First-principles data

YNbO4 (P2/c) (gap: HSE06, wavelength: 589, thickness: 500) was studied in an independent-particle absorption spectrum (r2SCAN, shifted to HSE06's gap), where its calculated offset of the absorption edge above E_g equals 0.44 eV, its variation of the optical absorption onset with polarisation equals 0.13 eV, its optical absorption coefficient α at 589 nm equals 0.00 per μm, its theoretical maximum solar cell efficiency for a film 500 nm thick equals 0.0 %, its index of refraction n for 589 nm light equals 2.15 and its optical birefringence at 589 nm equals 0.137.